Computed values

SO<sub>2</sub> on Ir(111) bearing a (2×2) quarter layer of O at fcc sites, molecularly adsorbed at 0.98 per nm² by r2SCAN+rVV10 (remark: a bond of the surface opens) -> shortest bond from adsorbate O to surface Ir 2.06 angstrom, shortest bond from adsorbate S to surface O 1.54 angstrom, largest-magnitude change in S-O bond length on adsorption (signed) 0.106 angstrom